## uncovered (111) face of aluminum, surface Al atom (bonded to 8 Al, and to Mo of the adsorbate; 0.1 Å above the adsorbate-free surface's top heavy atom) beside the adsorbed product of the step MoCl4* → MoCl3* + Cl* (earlier: MoCl5 dissociates at its bond to Cl), surface coverage 0.91 nm⁻²
r²SCAN+rVV10 results
remark: the product may have lower forms
shortest Al-Al bond distance: 2.66 Å
largest bonded Al–Al distance: 2.89 Å
d(Al–Mo_ads): 2.63 Å